First-principles data

compound	space group	functional	result
ScNiAlN	P4/nmm, tetragonal	DFT-r2SCAN	3d-projected local density of states at the Fermi level per eV per scandium atom 0.37; 3d-projected local density of states at the Fermi level per eV per nickel atom 0.56; 3p-projected local density of states at the Fermi level per eV per aluminum atom 0.20; 2p-projected local density of states at the Fermi level per eV per nitrogen atom 0.053
Zr$_2$AsTe	P6$_3$/mmc, hexagonal	DFT-r2SCAN	4d-projected local density of states at the Fermi level per eV per zirconium atom 0.71; 4s-projected local density of states at the Fermi level per eV per arsenic atom 0.002; 4p-projected local density of states at the Fermi level per eV per arsenic atom 0.057; 5s-projected local density of states at the Fermi level per eV per tellurium atom 0.011; 5p-projected local density of states at the Fermi level per eV per tellurium atom 0.10
Y$_3$Ga$_3$Al	C2/m, monoclinic	DFT-r2SCAN	4d-projected local density of states at the Fermi level per eV per yttrium atom 0.61; 4s-projected local density of states at the Fermi level per eV per gallium atom 0.017; 4p-projected local density of states at the Fermi level per eV per gallium atom 0.20; 3p-projected local density of states at the Fermi level per eV per aluminum atom 0.15
Hf8Rh3Ag	P4/mmm	DFT-r2SCAN	5d-projected local density of states at the Fermi level per eV per hafnium atom 0.52; 4d-projected local density of states at the Fermi level per eV per rhodium atom 0.62; 4d-projected local density of states at the Fermi level per eV per silver atom 0.048